First-principles data

r2SCAN predicts that tetragonal intermetallic RuIr2Sn7 (#139) has a bulk modulus of 129 GPa.

r²SCAN+rVV10 gives Heusler Fe2SnTi a bulk modulus of 136 GPa.

r2SCAN gives monoclinic calcium tin sulfide (Ca4SnS5) (#12) a bulk modulus of 61 GPa.

r²SCAN+rVV10 gives orthorhombic strontium indium sulfide (SrIn2S4) (#62) a bulk modulus of 75 GPa.